{"formula": "non-crystalline In–Ga–Zn oxide with [In]:[Ga]:[Zn] = 1:4:1", "case": "O atom (bonded to 3 Ga; 2.92 Å from the defect) at interstitial H (charge +1; as a hydroxyl; nearest metals Ga at 2.5 Å, Ga at 2.5 Å, Ga at 2.7 Å, Ga at 2.7 Å and Ga at 2.8 Å)", "xc": "r²SCAN", "remark": "not checked against measurements; a learned potential made the glass; without the cell's charged background, about 0.2 eV higher per unit of positive charge; with the core hole its sign may differ", "initial-state O 1s core-level binding energy shift relative to the O average in the defect-free film [eV]": 0.26, "O 1s BE shift (initial state only, same atom, defective minus pristine) [eV]": 0.61}
{"formula": "rearranged form of amorphous Si3N4 with NH2 and NH", "case": "one impact of a neutral 15 eV Ar atom, incident along the normal, aimed at a point 0.1 Å from the highest Si atom, on a line that passes 0.60 Å from H 0.7 Å above the top and 0.66 Å from N at the top, slab at 0 K, at the moment of the greatest force on the projectile", "xc": "PBEsol on r2SCAN geometries", "remark": "not checked against measurements; one trajectory, not a mean; a learned potential made the glass", "system potential energy measured from that of the unperturbed target and the free projectile [eV]": 4.72}
{"formula": "the gas-phase dissociation InCl2(NH3)⁺ → InCl(NH3) + Cl⁺", "xc": "ωB97M-V//ωB97X-D3(BJ)", "remark": "not checked against measurements", "dissociation energy at 0 K [eV]": 8.35}
{"formula": "Al", "sg": "Fm-3m, No. 225", "case": "defect pair of titanium and off-center sulfur, each replacing one aluminum atom,, 108-site supercell, 2.42 Å apart, on lattice sites 2.82 Å apart, sharing 4 host neighbours, S beside 5 Al", "xc": "r²SCAN", "remark": "this method missed its lab check on indium's pairs in Cu and Ag; may include binding to the vacancy beside S; the interaction reaches far, so further shells and periodic images may matter", "E_bind (> 0 attractive, < 0 repulsive) [eV]": 0.196}